DFT (r2SCAN) run on CHf2N3Ti2 (Pmmm) (remark: without LO-TO splitting) finished: highest optical phonon frequency at Γ = 700 cm-1
PBEsol0 run on zinc pyroarsenate (C2/m), at 15 GPa (remark: without LO-TO splitting) finished: highest optical phonon frequency at Γ = 1109 cm-1
rVV10 run on Hf2SSe2Te (P3m1), on the lattice of Ge2SSe2Te (remark: without LO-TO splitting) finished: highest optical phonon frequency at Γ = 312 cm-1
DFT (r2SCAN) run on CaO6TeTi (P312) (remark: without LO-TO splitting) finished: highest optical phonon frequency at Γ = 695 cm-1
PET-OMat-S (machine-learned potential) run on Se8SiV4 (F-43m) (remark: without LO-TO splitting) finished: highest optical phonon frequency at Γ = 357 cm-1
HSE06+D3 run on Hf2TiS6 (P-3m1), +2% biaxial strain in the (0001) plane (remark: without LO-TO splitting) finished: highest optical phonon frequency at Γ = 355 cm-1
rVV10 run on ClHLu (R-3m) (remark: without LO-TO splitting) finished: highest optical phonon frequency at Γ = 1122 cm-1
hybrid DFT (HSE06) run on Cu4Sb (copper antimonide) (I4/m) (remark: without LO-TO splitting) finished: highest optical phonon frequency at Γ = 175 cm-1
DFT (PBEsol) run on Mg3Pt2Au (P4/mmm), +1.5% biaxial strain in the (110) plane (remark: without LO-TO splitting) finished: highest optical phonon frequency at Γ = 308 cm-1
DFT (PBEsol) run on SrRh2P2 (strontium rhodium phosphide) (I4/mmm) (remark: without LO-TO splitting) finished: highest optical phonon frequency at Γ = 380 cm-1
hybrid DFT (HSE06) run on Co2AlSi (cobalt aluminum silicide) (Fm-3m), +1.6% biaxial strain in the (110) plane (remark: without LO-TO splitting) finished: highest optical phonon frequency at Γ = 374 cm-1
PET-MAD-S 1.6 (machine-learned potential) run on O8PbSiSn2 (C2/m) (remark: without LO-TO splitting) finished: highest optical phonon frequency at Γ = 784 cm-1
DFT (r2SCAN) run on Na2CdCl4 (sodium cadmium chloride) (Cmmm), on the lattice of Na2CdBr4 (remark: without LO-TO splitting) finished: highest optical phonon frequency at Γ = 207 cm-1
DFT (r2SCAN) run on ordered K0.5Rb0.5AgO2 (Amm2), at 7.5 GPa (remark: without LO-TO splitting) finished: highest optical phonon frequency at Γ = 630 cm-1
DFT (PBEsol) run on AgCuZn2 intermetallic (Pmm2) (remark: without LO-TO splitting) finished: highest optical phonon frequency at Γ = 218 cm-1
DFT (PBEsol) run on magnesium telluride (P42/mnm) (remark: without LO-TO splitting) finished: highest optical phonon frequency at Γ = 273 cm-1